| compound | space group | case | method | electron work function [eV] |
|---|---|---|---|---|
| ZnCuLa2Si2(11-20) surface | P-6m2 | 6.2 Å thick layer | r2SCAN | 3.59 |